Relaxed structures from a DFT study of the reaction MgCp2 → Mg(C5H5)* + C5H5* (dissociative adsorption) on bare monoclinic HfO2(-111)

They can include metastable forms, forms that only their symmetry keeps from distorting, and reference structures, such as a clean host or a free molecule. Many lattices were held, and may come from another functional. Learned potentials proposed many of the starting structures, and made any amorphous part.

A slab (10 C, 10 H, 36 Hf, 1 Mg and 72 O atoms), relaxed in r2SCAN+rVV10 with the first 36 atoms held:
129
Lattice="11.8704 0 0 -4.9449 11.0328 0 0 0 27.5" pbc="T T F"
O 7.924 3.174 6
O 2.319 6.852 6
O -3.286 10.529 6
O 10.59 0.416 6.448
O 4.985 4.093 6.448
O -0.62 7.771 6.448
O 4.385 0.5 6.553
O -1.22 4.177 6.553
O 5.045 7.855 6.553
O 8.164 0.628 6.949
Hf 9.442 2.306 6.904
O 2.559 4.306 6.949
Hf 3.837 5.984 6.904
O -3.046 7.983 6.949
Hf -1.768 9.662 6.904
O 1.771 1.988 7.136
O 8.036 5.665 7.136
O 2.431 9.343 7.136
Hf 3.79 2.556 7.16
Hf -1.815 6.234 7.16
Hf 4.451 9.911 7.16
Hf 6.25 0.095 7.445
Hf 0.579 0.316 7.425
Hf 0.645 3.773 7.445
Hf 6.844 3.994 7.425
Hf 6.91 7.45 7.445
Hf 1.239 7.671 7.425
O 5.826 2.098 7.943
O 0.221 5.776 7.943
O 6.486 9.454 7.943
O -0.571 2.208 8.154
O 5.695 5.886 8.154
O 0.09 9.564 8.154
O 8.513 3.06 8.492
O 2.908 6.738 8.492
O -2.697 10.416 8.492
O 3.737 2.899 9.135
O -1.872 6.574 9.127
O 4.397 10.24 9.137
O 6.638 0.178 9.499
O 1.032 3.849 9.5
O 7.289 7.543 9.499
O 0.232 0.258 9.736
O 6.496 3.941 9.732
O 0.885 7.619 9.723
Hf 5.482 2.026 10.025
Hf -0.115 5.707 10.05
Hf 6.132 9.381 10.056
O 4.214 0.431 10.192
O -1.383 4.107 10.211
O 4.872 7.775 10.217
Hf 0.361 9.601 10.247
Hf -0.275 2.237 10.263
Hf 5.987 5.924 10.271
Hf 8.542 3.543 10.487
Hf 2.93 7.166 10.49
Hf -2.674 10.891 10.5
O 9.637 1.677 10.55
O 4.05 5.34 10.568
O -1.573 9.041 10.562
Hf 8.407 0.084 10.749
Hf -2.836 7.436 10.743
Hf 2.757 3.764 10.765
O 8.026 5.528 11.037
O 2.412 9.178 11.019
O 1.779 1.838 11.051
O 7.223 1.909 11.271
O 1.635 5.597 11.264
O -3.989 9.273 11.292
O 4.515 2.879 11.647
O -1.121 6.594 11.616
O 5.165 10.234 11.676
O -0.274 2.624 12.263
O 6.015 6.377 12.292
O 0.39 10.083 12.282
O 8.803 3.59 12.589
O 3.224 7.25 12.637
O -2.375 10.913 12.627
O 3.091 11.008 12.846
O 2.418 3.685 12.863
O -3.17 7.36 12.86
Hf 2.08 9.076 13.143
Hf 1.405 1.78 13.333
Hf 7.597 2.003 13.303
Hf 7.688 5.444 13.328
Hf -3.623 9.364 13.338
Hf 1.987 5.692 13.441
O 0.022 5.108 13.525
O 0.834 7.495 13.458
O 0.214 0.105 13.634
Hf 4.47 3.207 13.613
O 6.489 3.772 13.636
Hf -1.142 6.88 13.621
Hf 5.102 10.592 13.741
Hf -1.208 3.474 13.805
O 6.295 8.824 13.822
O 5.709 1.441 13.876
Hf 5.092 7.1 13.889
Hf -0.533 10.804 13.88
O 9.468 1.648 14.143
O 3.963 5.231 14.165
O -1.734 8.998 14.248
O 3.278 1.643 14.32
O -2.344 5.325 14.329
O 3.774 9.003 14.433
O 0.323 2.64 14.753
O 6.621 6.267 14.784
O 1.114 9.919 14.791
H 1.695 4.697 15.711
H 11.086 0.488 15.853
C 1.484 5.749 15.93
H -0.767 5.715 15.99
Mg 2.577 9.374 16.019
C 0.16 6.235 16.209
C 5.378 10.884 16.303
H 8.693 1.341 16.632
C 2.389 6.606 16.604
H 3.455 6.434 16.709
H 6.449 8.965 16.721
C 9.095 0.354 16.815
C 5.6 9.613 16.902
C 0.262 7.381 16.982
C 1.64 7.624 17.235
H -0.564 7.978 17.345
C 4.526 9.319 17.738
C 3.622 10.433 17.707
H 2.017 8.29 18.007
H 4.416 8.427 18.341
H 2.77 10.59 18.364

A slab (10 C, 10 H, 36 Hf, 1 Mg and 72 O atoms), relaxed in r2SCAN+rVV10 with the first 36 atoms held:
129
Lattice="11.8704 0 0 -4.9449 11.0328 0 0 0 27.5" pbc="T T F"
O 7.925 3.174 6
O 2.319 6.852 6
O -3.286 10.529 6
O 10.59 0.415 6.448
O 4.985 4.093 6.448
O -0.62 7.771 6.448
O 4.385 0.5 6.553
O -1.22 4.177 6.553
O 5.045 7.855 6.553
O 8.164 0.628 6.949
Hf 9.442 2.306 6.904
O 2.559 4.306 6.949
Hf 3.837 5.984 6.904
O -3.046 7.983 6.949
Hf -1.768 9.662 6.904
O 1.771 1.988 7.136
O 8.036 5.665 7.136
O 2.431 9.343 7.136
Hf 3.791 2.556 7.16
Hf -1.815 6.234 7.16
Hf 4.451 9.911 7.16
Hf 6.25 0.095 7.445
Hf 0.579 0.316 7.425
Hf 0.645 3.773 7.445
Hf 6.844 3.994 7.425
Hf 6.91 7.45 7.445
Hf 1.239 7.671 7.425
O 5.826 2.099 7.943
O 0.221 5.776 7.943
O 6.486 9.454 7.943
O -0.571 2.208 8.154
O 5.695 5.886 8.154
O 0.089 9.564 8.154
O 8.513 3.061 8.492
O 2.908 6.738 8.492
O -2.697 10.416 8.492
O 3.726 2.9 9.131
O -1.859 6.575 9.122
O 4.396 10.245 9.13
O 6.638 0.174 9.5
O 1.034 3.855 9.499
O 7.289 7.538 9.495
O 0.234 0.272 9.726
O 6.496 3.951 9.727
O 0.893 7.613 9.737
Hf 5.48 2.032 10.02
Hf -0.093 5.695 10.041
Hf 6.141 9.378 10.025
O 4.215 0.432 10.186
O -1.387 4.105 10.182
O 4.874 7.784 10.232
Hf -0.286 2.248 10.268
Hf 5.97 5.934 10.299
Hf 0.383 9.589 10.266
Hf 8.538 3.535 10.476
Hf 2.922 7.178 10.527
Hf -2.671 10.901 10.491
O 9.641 1.679 10.577
O 4.038 5.349 10.559
O -1.565 9.03 10.57
Hf 8.369 0.084 10.738
Hf -2.831 7.443 10.708
Hf 2.753 3.782 10.769
O 8.033 5.522 11.028
O 1.754 1.849 11.069
O 2.447 9.171 11.064
O 7.225 1.942 11.266
O 1.624 5.592 11.302
O -3.993 9.274 11.264
O 4.511 2.906 11.607
O -1.128 6.523 11.615
O 5.193 10.27 11.625
O 0.407 10.075 12.247
O -0.267 2.747 12.281
O 6.016 6.365 12.323
O 8.788 3.603 12.609
O -2.395 10.906 12.593
O 3.291 7.171 12.698
O 8.037 0.033 12.811
O -3.174 7.361 12.808
O 2.435 3.698 12.885
Hf 7.734 5.471 13.238
Hf 1.393 1.787 13.332
Hf 7.62 2.015 13.332
Hf 2.064 9.142 13.319
Hf -3.601 9.354 13.311
O 0.856 7.489 13.381
Hf 2.074 5.697 13.523
O 0.228 0.116 13.628
Hf 4.446 3.108 13.584
Hf -1.113 6.915 13.566
Hf 5.132 10.622 13.582
O 5.691 1.424 13.682
O 6.535 3.788 13.82
Hf -0.549 10.803 13.824
Hf -1.175 3.508 13.873
O 0.12 5.192 13.884
O 6.369 8.831 13.869
Hf 5.047 7.226 13.959
O 9.493 1.628 14.2
O 4.181 5.057 14.209
O -1.731 8.945 14.197
O 3.945 9.108 14.217
O 3.237 1.602 14.31
O -2.319 5.367 14.288
O 0.974 9.966 14.74
O 0.331 2.625 14.775
O 6.689 6.271 14.806
Mg 5.944 4.679 15.582
C 2.503 6.426 15.893
H 2.238 5.361 15.967
H 7.113 1.672 16.123
H 0.544 7.44 16.246
C 3.853 6.879 16.253
H 4.446 2.006 16.357
C 1.623 7.44 16.354
C 6.618 2.514 16.6
H 4.637 6.202 16.573
C 5.211 2.693 16.695
C 3.712 8.121 16.897
C 2.36 8.484 16.911
H 1.955 9.431 17.24
C 7.248 3.563 17.295
H 4.53 8.716 17.288
H 8.315 3.711 17.402
C 4.981 3.837 17.512
H 4.013 4.212 17.815
C 6.236 4.383 17.867
H 6.399 5.257 18.483

A slab (10 C, 10 H, 36 Hf, 1 Mg and 72 O atoms), relaxed in r2SCAN+rVV10 with the first 36 atoms held:
129
Lattice="11.8704 0 0 -4.9449 11.0328 0 0 0 27.5" pbc="T T F"
O 7.925 3.174 6
O 2.319 6.852 6
O -3.286 10.529 6
O 10.59 0.415 6.448
O 4.985 4.093 6.448
O -0.62 7.771 6.448
O 4.385 0.5 6.553
O -1.22 4.177 6.553
O 5.045 7.855 6.553
O 8.164 0.628 6.949
Hf 9.442 2.306 6.904
O 2.559 4.306 6.949
Hf 3.837 5.984 6.904
O -3.046 7.983 6.949
Hf -1.768 9.662 6.904
O 1.771 1.988 7.136
O 8.036 5.665 7.136
O 2.431 9.343 7.136
Hf 3.791 2.556 7.16
Hf -1.815 6.234 7.16
Hf 4.451 9.911 7.16
Hf 6.25 0.095 7.445
Hf 0.579 0.316 7.425
Hf 0.645 3.773 7.445
Hf 6.844 3.994 7.425
Hf 6.91 7.45 7.445
Hf 1.239 7.671 7.425
O 5.826 2.099 7.943
O 0.221 5.776 7.943
O 6.486 9.454 7.943
O -0.571 2.208 8.154
O 5.695 5.886 8.154
O 0.089 9.564 8.154
O 8.513 3.061 8.492
O 2.908 6.738 8.492
O -2.697 10.416 8.492
O 3.74 2.918 9.133
O -1.871 6.584 9.125
O 4.406 10.245 9.129
O 6.633 0.185 9.493
O 1.035 3.851 9.501
O 7.297 7.541 9.498
O 0.233 0.26 9.737
O 6.498 3.948 9.725
O 0.884 7.621 9.721
Hf 5.476 2.035 10.024
Hf 6.149 9.371 10.035
Hf -0.116 5.71 10.056
O 4.205 0.436 10.162
O -1.384 4.101 10.185
O 4.874 7.782 10.204
Hf 0.359 9.6 10.249
Hf -0.273 2.247 10.268
Hf 5.99 5.926 10.268
Hf 8.548 3.544 10.489
Hf 2.928 7.174 10.493
Hf -2.675 10.897 10.497
O 9.645 1.674 10.556
O 4.059 5.35 10.589
O -1.566 9.041 10.59
Hf 8.384 0.102 10.711
Hf 2.757 3.776 10.767
Hf -2.823 7.429 10.756
O 1.778 1.846 11.047
O 8.029 5.52 11.048
O 2.422 9.188 10.998
O 7.222 1.927 11.259
O 1.644 5.602 11.255
O -3.992 9.273 11.298
O 4.51 2.874 11.649
O -1.153 6.532 11.621
O 5.169 10.234 11.649
O -0.264 2.674 12.269
O 6.046 6.423 12.279
O 0.423 10.177 12.254
O 8.844 3.564 12.598
O -2.378 10.929 12.619
O 3.262 7.291 12.664
O 8.038 0.004 12.791
O 2.428 3.708 12.868
O -3.154 7.378 12.877
Hf 2.083 9.098 13.125
O 0.808 7.543 13.191
Hf 1.417 1.797 13.327
Hf 7.615 2.006 13.304
Hf 7.723 5.445 13.316
Hf -3.609 9.373 13.346
Hf 1.998 5.719 13.449
O 0.214 0.115 13.623
Hf 4.484 3.232 13.611
O 6.501 3.789 13.578
O 0.058 5.137 13.611
Hf 5.122 10.61 13.616
Hf -1.115 6.895 13.655
O 5.734 1.469 13.914
Hf -1.174 3.497 13.851
Hf 5.128 7.098 13.88
O 6.298 8.852 13.878
Hf -0.536 10.843 13.852
O 9.471 1.592 14.195
O 3.989 5.251 14.167
O -1.722 9.041 14.245
O 3.294 1.658 14.302
O -2.337 5.321 14.307
O 3.782 9.141 14.45
O 0.329 2.589 14.753
O 6.647 6.257 14.772
O 1.095 9.915 14.763
C 1.636 6.48 15.777
H 2.561 7.067 15.754
H 0.09 8.119 15.832
C 0.323 7.068 15.964
Mg 2.633 9.847 15.973
C 1.576 5.167 16.334
H 2.401 4.467 16.39
H 10.189 0.412 16.629
C -0.482 6.107 16.582
C 0.276 4.93 16.772
H -1.524 6.236 16.849
H 7.85 1.653 17.07
C 4.373 10.998 17.095
H -0.085 3.994 17.177
C 8.084 0.629 17.333
H 5.066 8.949 17.64
C 4.284 9.698 17.65
C 2.291 10.77 18.04
C 2.997 9.549 18.225
H 1.293 10.986 18.398
H 2.626 8.673 18.741

A slab (10 C, 10 H, 36 Hf, 1 Mg and 72 O atoms), relaxed in r2SCAN+rVV10 with the first 36 atoms held:
129
Lattice="11.8704 0 0 -4.9449 11.0328 0 0 0 27.5" pbc="T T F"
O 7.925 3.174 6
O 2.319 6.852 6
O -3.286 10.529 6
O 10.59 0.415 6.448
O 4.985 4.093 6.448
O -0.62 7.771 6.448
O 4.385 0.5 6.553
O -1.22 4.177 6.553
O 5.045 7.855 6.553
O 8.164 0.628 6.949
Hf 9.442 2.306 6.904
O 2.559 4.306 6.949
Hf 3.837 5.984 6.904
O -3.046 7.983 6.949
Hf -1.768 9.662 6.904
O 1.771 1.988 7.136
O 8.036 5.665 7.136
O 2.431 9.343 7.136
Hf 3.791 2.556 7.16
Hf -1.815 6.234 7.16
Hf 4.451 9.911 7.16
Hf 6.25 0.095 7.445
Hf 0.579 0.316 7.425
Hf 0.645 3.773 7.445
Hf 6.844 3.994 7.425
Hf 6.91 7.45 7.445
Hf 1.239 7.671 7.425
O 5.826 2.099 7.943
O 0.221 5.776 7.943
O 6.486 9.454 7.943
O -0.571 2.208 8.154
O 5.695 5.886 8.154
O 0.089 9.564 8.154
O 8.513 3.061 8.492
O 2.908 6.738 8.492
O -2.697 10.416 8.492
O 3.733 2.873 9.132
O -1.87 6.561 9.129
O 4.399 10.248 9.131
O 6.634 0.184 9.503
O 1.033 3.857 9.498
O 7.289 7.535 9.502
O 0.231 0.264 9.732
O 6.491 3.938 9.725
O 0.887 7.617 9.732
Hf 5.493 2.02 10.027
Hf -0.119 5.704 10.029
Hf 6.132 9.393 10.054
O 4.22 0.427 10.229
O -1.387 4.11 10.196
O 4.879 7.777 10.215
Hf -0.28 2.241 10.27
Hf 5.98 5.916 10.276
Hf 0.36 9.606 10.288
Hf 8.539 3.543 10.49
O 4.025 5.345 10.544
Hf 2.939 7.193 10.474
O -1.582 9.021 10.543
Hf -2.669 10.882 10.507
O 9.647 1.687 10.565
Hf 2.768 3.748 10.741
Hf -2.844 7.428 10.732
Hf 8.408 0.088 10.75
O 8.016 5.517 11.031
O 2.425 9.194 11.006
O 1.764 1.829 11.052
O 7.23 1.918 11.268
O 1.619 5.598 11.275
O -3.979 9.278 11.269
O 4.527 2.909 11.631
O -1.093 6.568 11.635
O 5.167 10.25 11.658
O -0.261 2.715 12.275
O 5.957 6.296 12.307
O 0.344 9.955 12.324
O 8.798 3.588 12.606
O 3.221 7.265 12.606
O -2.379 10.91 12.659
O 2.422 3.674 12.823
O -3.216 7.333 12.811
O 3.106 11.018 12.84
Hf 2.075 9.072 13.153
Hf 1.401 1.763 13.327
Hf 7.591 2.007 13.311
Hf 7.669 5.442 13.336
Hf 1.991 5.672 13.328
Hf -3.626 9.346 13.307
O 0.204 0.085 13.599
Hf 4.454 3.207 13.604
Hf -1.155 6.893 13.605
O 6.48 3.765 13.699
O 0.883 7.453 13.666
O 6.267 8.794 13.687
Hf 5.097 10.57 13.744
O 5.669 1.438 13.77
O 0.092 5.135 13.832
Hf -1.203 3.465 13.859
Hf 5.073 7.118 13.903
Hf -0.539 10.816 14.025
O 9.439 1.653 14.206
O 3.843 5.276 14.233
O -1.746 8.887 14.176
O 3.258 1.697 14.307
O -2.34 5.353 14.317
O 3.773 9.024 14.472
O 1.207 9.991 14.708
O 0.301 2.563 14.766
O 6.608 6.288 14.785
H 11.195 0.542 15.862
Mg 2.514 9.811 16.094
H -2.023 10.956 16.247
H 6.999 8.98 16.257
C 5.641 10.766 16.265
C -0.995 10.718 16.518
C 6.093 9.463 16.604
H 4.82 1.729 16.794
C 4.904 0.66 16.941
H -1.095 8.523 16.903
C -0.565 9.459 17.019
C 4.428 10.991 16.98
H 8.881 0.921 17.078
C 5.166 8.868 17.454
C 5.921 0.007 17.638
C 0.646 9.639 17.689
C 4.141 9.815 17.72
H 5.231 7.87 17.868
H 6.728 0.497 18.171
H 1.157 8.88 18.275
H 3.377 9.718 18.485

A slab (10 C, 10 H, 36 Hf, 1 Mg and 72 O atoms), relaxed in r2SCAN+rVV10 with the first 36 atoms held:
129
Lattice="11.8704 0 0 -4.9449 11.0328 0 0 0 27.5" pbc="T T F"
O 7.924 3.174 6
O 2.319 6.852 6
O -3.286 10.529 6
O 10.59 0.416 6.448
O 4.985 4.093 6.448
O -0.62 7.771 6.448
O 4.385 0.5 6.553
O -1.22 4.177 6.553
O 5.045 7.855 6.553
O 8.164 0.628 6.949
Hf 9.442 2.306 6.904
O 2.559 4.306 6.949
Hf 3.837 5.984 6.904
O -3.046 7.983 6.949
Hf -1.768 9.662 6.904
O 1.771 1.988 7.136
O 8.036 5.665 7.136
O 2.431 9.343 7.136
Hf 3.79 2.556 7.16
Hf -1.815 6.234 7.16
Hf 4.451 9.911 7.16
Hf 6.25 0.095 7.445
Hf 0.579 0.316 7.425
Hf 0.645 3.773 7.445
Hf 6.844 3.994 7.425
Hf 6.91 7.45 7.445
Hf 1.239 7.671 7.425
O 5.826 2.098 7.943
O 0.221 5.776 7.943
O 6.486 9.454 7.943
O -0.571 2.208 8.154
O 5.695 5.886 8.154
O 0.09 9.564 8.154
O 8.513 3.06 8.492
O 2.908 6.738 8.492
O -2.697 10.416 8.492
O 3.73 2.897 9.138
O -1.862 6.569 9.126
O 4.395 10.236 9.127
O 6.625 0.182 9.495
O 1.042 3.857 9.507
O 7.291 7.541 9.497
O 0.227 0.257 9.732
O 6.491 3.945 9.731
O 0.886 7.613 9.727
Hf 5.473 2.032 10.025
Hf -0.1 5.699 10.038
Hf 6.14 9.373 10.034
O 4.21 0.424 10.205
O -1.376 4.102 10.195
O 4.874 7.779 10.215
Hf -0.274 2.241 10.27
Hf 5.982 5.924 10.295
Hf 0.358 9.595 10.255
Hf 8.545 3.541 10.483
Hf 2.935 7.183 10.501
Hf -2.681 10.887 10.503
O 9.644 1.672 10.555
O 4.042 5.349 10.571
O -1.577 9.026 10.566
Hf 8.375 0.099 10.712
Hf -2.843 7.429 10.73
Hf 2.761 3.763 10.785
O 8.05 5.514 11.021
O 2.401 9.188 11.017
O 1.765 1.828 11.052
O 7.221 1.933 11.255
O 1.643 5.611 11.297
O -4.006 9.27 11.29
O 4.503 2.865 11.646
O -1.111 6.554 11.614
O 5.16 10.244 11.637
O -0.271 2.677 12.277
O 6.059 6.382 12.294
O 0.377 10.05 12.29
O 8.829 3.573 12.599
O -2.404 10.889 12.627
O 3.238 7.356 12.683
O 8.011 0.001 12.776
O -3.168 7.359 12.828
O 2.376 3.648 12.872
Hf 2.077 9.098 13.187
Hf 7.604 2.001 13.304
Hf 7.704 5.426 13.301
Hf -3.647 9.342 13.342
Hf 1.402 1.778 13.356
Hf 2.057 5.693 13.437
O 0.838 7.491 13.515
Hf 4.474 3.183 13.616
Hf -1.143 6.888 13.577
Hf 5.104 10.612 13.606
O 0.201 0.099 13.654
O 6.512 3.751 13.666
O 5.711 1.409 13.833
Hf -1.187 3.489 13.841
O 0.08 5.151 13.75
O 4.089 5.201 13.758
O 6.254 8.833 13.848
Hf -0.568 10.8 13.87
Hf 5.112 7.043 13.98
O 9.472 1.597 14.174
O -1.753 8.969 14.244
O 3.267 1.602 14.322
O -2.322 5.345 14.311
O 3.741 9.29 14.523
O 0.306 2.604 14.78
O 6.711 6.268 14.781
O 1.042 9.919 14.81
C 2.519 6.515 15.938
H 1.799 7.324 15.857
H 1.203 4.702 15.964
Mg 2.583 10.074 15.985
C 2.188 5.145 16.051
C 3.912 6.651 16.261
C 3.357 4.446 16.447
H 4.404 7.593 16.505
H 7.691 2.06 16.622
H 3.401 3.378 16.637
C 4.395 5.368 16.607
H 10.016 0.719 16.755
H 5.418 5.148 16.881
C 7.838 1.087 17.078
C 9.069 0.38 17.158
C 6.859 0.344 17.783
H 5.822 0.624 17.918
C 3.9 10.23 17.902
H 4.644 9.489 18.161
C 2.53 10.201 18.283
H 2.052 9.435 18.881
